DFT results

We ran r²SCAN on a zinc atom occupying an aluminum lattice site (ZnAl) (site 4 of 4) in monoclinic Al8Mo3 (space group C2/m, No. 12) (1 of 24 replaced) and found that its substitutional energy is 0.67 eV. When Fe substituting for Mo in MoIr3 (space group P63/mmc) (1 in 6) is calculated with TM (remark: doubtful: it includes the strain energy of another functional's geometry), the substitutional energy is 0.94 eV. When Cd substituting for Ag (4-fold site) in Ag6GeSO8 (space group I41/amd) (1 in 12) is calculated with r2SCAN+rVV10, the substitutional energy is -1.16 eV. We ran LDA on a vanadium atom occupying a molybdenum lattice site in powellite (MoCaO4) (1 of 8 replaced) (remark: doubtful: it includes the strain energy of another functional's geometry) and found that its substitutional energy is 1.63 eV. When a lithium atom occupying a vanadium lattice site (Li_V) in kagome-staircase V2Ni3O8 (1 of 4 replaced) is calculated with PBEsol, the substitutional energy is 5.08 eV. When a nickel atom occupying a silver lattice site (NiAg) in trigonal Zn7Ag2 (space group P-31m, No. 162) (1 of 6 replaced) is calculated with r²SCAN, the substitutional energy is -0.37 eV. We ran vdW-DF3-opt1 on an arsenic atom occupying a phosphorus lattice site (AsP) (site 3 of 3) in monoclinic Pt4SrP6 (space group C2/c, No. 15) (1 of 24 replaced) (remark: doubtful: it includes the strain energy of another functional's geometry) and found that its substitutional energy is 0.49 eV. When a molybdenum atom occupying a ruthenium lattice site (MoRu) in WC-type RuB (1 of 18 replaced) is calculated with r²SCAN, the substitutional energy is 0.83 eV.